Q: What does GGA-PBEsol give for ScTaOs2 (Fm-3m)?
A: The calculated density is 15.97 g cm⁻³ and the D(E_F) is 0.11 per eV per atom.

Task: estimate the optB86b-vdW result for WTaN (P4/nmm, no. 129).
Answer: calculated density 16.86 g cm⁻³, E_hull (compound itself excluded from the hull) 56 meV/atom and D(E_F) 0.24 per eV per atom

Task: estimate the r²SCAN result for SnPbS2 (R-3m, no. 166).
Answer: calculated density 6.31 g cm⁻³ and E_hull (compound itself excluded from the hull) 52 meV/atom
In experiments on SnPbS2 (teallite, Pnma), the density is 6.501 g/cm³.

Q: What does r²SCAN give for MgCaLiSiN3 (C2/m, no. 12)?
A: The calculated density is 2.90 g cm⁻³, the E_hull (compound itself excluded from the hull) is 3 meV/atom and the cohesive energy is 4.69 eV per atom.

Q: What does r²SCAN give for Cs2HF (Fm-3m, no. 225)?
A: The calculated density is 4.68 g cm⁻³, the E_hull (compound itself excluded from the hull) is 55 meV/atom and the cohesive energy is 2.65 eV per atom.

Task: estimate the r2SCAN+rVV10 result for potassium calcium bromide (Cmcm, no. 63).
Answer: calculated density 3.37 g cm⁻³, E_hull (compound itself excluded from the hull) -20 meV/atom and cohesive energy 3.72 eV per atom

Task: estimate the r²SCAN result for Pd2MgPr (Fm-3m, no. 225).
Answer: calculated density 7.62 g cm⁻³, E_hull (compound itself excluded from the hull) 110 meV/atom and D(E_F) 0.54 per eV per atom

Q: What does r²SCAN give for PbYbSrH2 (I4mm, no. 107)?
A: The calculated density is 7.59 g cm⁻³, the cohesive energy is 2.98 eV per atom and the D(E_F) is 0.92 per eV per atom.

Task: estimate the rev-vdW-DF2 result for bulk Janus 2H-molybdenum sulfoselenide.
Answer: calculated density 5.99 g cm⁻³

Task: estimate the r²SCAN result for zincblende germanium carbide (F-43m, no. 216).
Answer: calculated density 5.90 g cm⁻³, E_hull (compound itself excluded from the hull) 368 meV/atom and cohesive energy 5.38 eV per atom

Task: estimate the r²SCAN result for TbTaRu2 (Fm-3m).
Answer: calculated density 13.01 g cm⁻³, E_hull (compound itself excluded from the hull) 90 meV/atom and D(E_F) 0.17 per eV per atom

Q: What does r2SCAN+rVV10 give for NbLi5O5 (C2/m, no. 12)?
A: The calculated density is 3.27 g cm⁻³, the E_hull (compound itself excluded from the hull) is 13 meV/atom and the cohesive energy is 5.13 eV per atom.